Compound & Symmetry & Functional & Atomic volume [Å³/atom] \\
\hline
Ag3ZnCd6Sr & #38 & hybrid DFT (HSE06) & 23 \\